| formula | system | method | remark | result |
|---|---|---|---|---|
| amorphous mixed oxide of indium, gallium and zinc in the atomic proportions 2:1:2 | O atom (neighbours Zn at 1.99 Å (which has 5 O), In at 2.18 Å (5 O), In at 2.24 Å (5 O), In at 2.26 Å (6 O)), melt-quench model no. 6, without defects, 1 eV smearing, energy calibration from the experimental ZnO peak position | r2SCAN with a full core hole | not checked against measurements; a learned potential made the glass | cross section at the 1st of 4 maxima in the O K-edge NEXAFS spectrum 1.06 Mb; σ_abs at O K-edge peak 2 of 4 0.68 Mb; photoabsorption cross-section σ at the 3rd of 4 O K-edge peaks 0.38 Mb; σ_abs at the 4th of 4 O K-edge maxima 0.39 Mb |
| amorphous In-Ga-Zn oxide (In:Ga:Zn = 2:3:1) | O atom (neighbours Ga at 1.87 Å (which has 4 O), In at 2.25 Å (5 O), In at 2.25 Å (5 O), In at 2.41 Å (6 O)), defect-free, quenched sample 5, 1 eV broadening, energy scale calibrated to ZnO's measured peak | r2SCAN with a full core hole | not checked against measurements; a learned potential made the glass | cross section at the 1st of 4 maxima in the O K-edge NEXAFS spectrum 0.90 Mb; σ_abs at O K-edge peak 2 of 4 1.07 Mb; photoabsorption cross-section σ at the 3rd of 4 O K-edge peaks 0.50 Mb; σ_abs at the 4th of 4 O K-edge maxima 0.40 Mb |
| amorphous In-Zn oxide (In:Zn = 1:2) | O atom (neighbours Zn at 2.02 Å (which has 4 O), Zn at 2.04 Å (4 O), In at 2.09 Å (5 O), In at 2.16 Å (6 O)), defect-free, quenched sample 1, 1 eV broadening, energy scale calibrated to ZnO's measured peak | r2SCAN with a full core hole | not checked against measurements; a learned potential made the glass | cross section at the 1st of 3 maxima in the O K-edge NEXAFS spectrum 1.22 Mb; σ_abs at O K-edge peak 2 of 3 0.92 Mb; photoabsorption cross-section σ at the 3rd of 3 O K-edge peaks 0.40 Mb |
| amorphous In-Ga oxide (In:Ga = 3:1) | O atom (neighbours Ga at 1.86 Å (which has 4 O), In at 2.09 Å (5 O), In at 2.22 Å (5 O); 2.57 Å from the defect) at an O vacancy (charge 0; the missing O was bonded to 3 In and 1 Ga; nearest metals Ga at 1.6 Å, In at 2.0 Å, In at 2.3 Å, In at 2.7 Å and Ga at 3.4 Å), 1 eV broadening, energy scale calibrated to ZnO's measured peak | r2SCAN with half a core hole | not checked against measurements; a learned potential made the glass; it may ionize in a larger cell | cross section at the 1st of 3 maxima in the O K-edge NEXAFS spectrum 1.00 Mb; σ_abs at O K-edge peak 2 of 3 1.07 Mb; photoabsorption cross-section σ at the 3rd of 3 O K-edge peaks 0.72 Mb |
| amorphous ternary oxide containing gallium and zinc in a mole ratio of 2 to 1 | O atom (neighbours Ga at 1.81 Å (which has 4 O), Ga at 1.83 Å (4 O), Zn at 2.05 Å (5 O)), melt-quench model no. 2, without defects, 1 eV smearing, energy calibration from the experimental ZnO peak position | r2SCAN with a full core hole | not checked against measurements; a learned potential made the glass | cross section at the 1st of 3 maxima in the O K-edge NEXAFS spectrum 1.01 Mb; σ_abs at O K-edge peak 2 of 3 0.99 Mb; photoabsorption cross-section σ at the 3rd of 3 O K-edge peaks 0.67 Mb |
| amorphous ternary oxide containing indium and zinc in a mole ratio of 5 to 1 | O atom (neighbours Zn at 1.95 Å (which has 4 O), In at 2.14 Å (6 O), In at 2.15 Å (5 O), In at 2.47 Å (6 O)), melt-quench model no. 1, without defects, 1 eV smearing, energy calibration from the experimental ZnO peak position | r2SCAN with a full core hole | not checked against measurements; a learned potential made the glass | cross section at the 1st of 3 maxima in the O K-edge NEXAFS spectrum 1.05 Mb; σ_abs at O K-edge peak 2 of 3 0.64 Mb; photoabsorption cross-section σ at the 3rd of 3 O K-edge peaks 0.65 Mb |
| amorphous ternary oxide containing gallium and zinc in a mole ratio of 1 to 5 | O atom (neighbours Zn at 1.91 Å (which has 4 O), Zn at 1.98 Å (4 O), Zn at 1.98 Å (4 O), Zn at 2.04 Å (4 O)), melt-quench model no. 4, without defects, 1 eV smearing, energy calibration from the experimental ZnO peak position | r2SCAN with half a core hole | not checked against measurements; a learned potential made the glass | cross section at the 1st of 3 maxima in the O K-edge NEXAFS spectrum 0.88 Mb; σ_abs at O K-edge peak 2 of 3 1.05 Mb; photoabsorption cross-section σ at the 3rd of 3 O K-edge peaks 0.52 Mb |
| amorphous mixed oxide of indium, gallium and zinc in the atomic proportions 2:1:3 | mean spectrum of 8 random O atoms, melt-quench model no. 7, without defects, 1 eV smearing, energy calibration from the experimental ZnO peak position | r2SCAN with a full core hole | not checked against measurements; a learned potential made the glass | peak photoabsorption cross section in the single-peaked O K-edge spectrum 0.95 Mb |
| amorphous In-Zn oxide (In:Zn = 2:1) | O atom (neighbours Zn at 1.96 Å (which has 4 O), In at 2.18 Å (5 O), In at 2.19 Å (6 O), In at 2.20 Å (5 O); 2.42 Å from the defect) at an O vacancy (charge +2; the missing O was bonded to 2 In and 2 Zn; nearest metals Zn at 2.1 Å, In at 2.4 Å, Zn at 2.5 Å, In at 2.7 Å and In at 3.2 Å), 1 eV broadening, energy scale calibrated to ZnO's measured peak | r2SCAN with a full core hole | not checked against measurements; a learned potential made the glass | cross section at the 1st of 3 maxima in the O K-edge NEXAFS spectrum 0.84 Mb; σ_abs at O K-edge peak 2 of 3 0.80 Mb; photoabsorption cross-section σ at the 3rd of 3 O K-edge peaks 0.87 Mb |
| amorphous mixed oxide of indium, gallium and zinc in the atomic proportions 1:4:1 | O atom (neighbours Ga at 1.82 Å (which has 4 O), Ga at 1.85 Å (4 O), Zn at 2.22 Å (5 O)), melt-quench model no. 5, without defects, 1 eV smearing, energy calibration from the experimental ZnO peak position | LAK with a full core hole on r2SCAN geometries | not checked against measurements; a learned potential made the glass | cross section at the 1st of 3 maxima in the O K-edge NEXAFS spectrum 1.24 Mb; σ_abs at O K-edge peak 2 of 3 1.31 Mb; photoabsorption cross-section σ at the 3rd of 3 O K-edge peaks 0.53 Mb |
| amorphous mixed oxide of indium, gallium and zinc in the atomic proportions 2:1:1 | mean spectrum of 8 random O atoms, melt-quench model no. 5, without defects, 1 eV smearing, energy calibration from the experimental ZnO peak position | LAK with a full core hole on r2SCAN geometries | not checked against measurements; a learned potential made the glass | peak photoabsorption cross section in the single-peaked O K-edge spectrum 0.97 Mb |
| low-density amorphous InGaZnO4 (5.53 g/cm³) | O atom (neighbours Ga at 1.88 Å (which has 4 O), In at 2.04 Å (4 O), In at 2.07 Å (5 O); 2.35 Å from the defect) at an O vacancy (charge +2; the missing O was bonded to 2 In and 1 Ga; nearest metals In at 2.1 Å, In at 2.5 Å, Ga at 2.6 Å, Ga at 3.2 Å and Zn at 3.6 Å), broadening width 1 eV, energies corrected to reproduce the experimental peak in ZnO | r2SCAN with a full core hole | not checked against measurements; a learned potential made the glass; includes a lasting rearrangement of the glass | cross section at the 1st of 5 maxima in the O K-edge NEXAFS spectrum 0.95 Mb; σ_abs at O K-edge peak 2 of 5 1.05 Mb; photoabsorption cross-section σ at the 3rd of 5 O K-edge peaks 0.67 Mb; σ_abs at the 4th of 5 O K-edge maxima 0.54 Mb; σ_abs at the 5th of 5 O K-edge maxima 0.42 Mb |
| amorphous ternary oxide containing indium and gallium in a mole ratio of 1 to 2 | O atom (neighbours Ga at 2.04 Å (which has 5 O), In at 2.14 Å (5 O), In at 2.26 Å (6 O), In at 2.26 Å (5 O); 2.24 Å from the defect) at an O vacancy (charge +2; the missing O was bonded to 3 In and 1 Ga; nearest metals In at 2.3 Å, In at 2.3 Å, Ga at 2.5 Å, In at 2.9 Å and Ga at 3.6 Å), broadening width 1 eV, energies corrected to reproduce the experimental peak in ZnO | r2SCAN with a full core hole | not checked against measurements; a learned potential made the glass; includes a lasting rearrangement of the glass | cross section at the 1st of 3 maxima in the O K-edge NEXAFS spectrum 1.54 Mb; σ_abs at O K-edge peak 2 of 3 0.62 Mb; photoabsorption cross-section σ at the 3rd of 3 O K-edge peaks 0.39 Mb |
| amorphous In-Ga-Zn oxide (In:Ga:Zn = 1:3:6) | O atom (neighbours Ga at 1.87 Å (which has 4 O), Zn at 2.01 Å (4 O), Zn at 2.06 Å (4 O), In at 2.15 Å (5 O)), defect-free, quenched sample 8, 1 eV broadening, energy scale calibrated to ZnO's measured peak | r2SCAN with half a core hole | not checked against measurements; a learned potential made the glass | cross section at the 1st of 3 maxima in the O K-edge NEXAFS spectrum 1.41 Mb; σ_abs at O K-edge peak 2 of 3 0.90 Mb; photoabsorption cross-section σ at the 3rd of 3 O K-edge peaks 0.50 Mb |
| amorphous In-Ga-Zn oxide (In:Ga:Zn = 10:1:1) | mean spectrum of 8 random O atoms, defect-free, quenched sample 7, 1 eV broadening, energy scale calibrated to ZnO's measured peak | r2SCAN with half a core hole | not checked against measurements; a learned potential made the glass | cross section at the 1st of 2 maxima in the O K-edge NEXAFS spectrum 0.95 Mb; σ_abs at O K-edge peak 2 of 2 0.89 Mb |
| amorphous mixed oxide of indium, gallium and zinc in the atomic proportions 3:1:2 | O atom (neighbours Zn at 1.98 Å (which has 4 O), Zn at 2.08 Å (4 O), In at 2.14 Å (6 O), In at 2.16 Å (6 O)), melt-quench model no. 6, without defects, 1 eV smearing, energy calibration from the experimental ZnO peak position | r2SCAN with a full core hole | not checked against measurements; a learned potential made the glass | cross section at the 1st of 3 maxima in the O K-edge NEXAFS spectrum 0.89 Mb; σ_abs at O K-edge peak 2 of 3 0.95 Mb; photoabsorption cross-section σ at the 3rd of 3 O K-edge peaks 0.81 Mb |